DFT results

Compound, Space group, Functional, Formation enthalpy [eV per atom]
NbRuP, F4̄3m, r2SCAN, -0.70
RbPbBr₃ (rubidium lead bromide), Pnma, r2SCAN, -1.58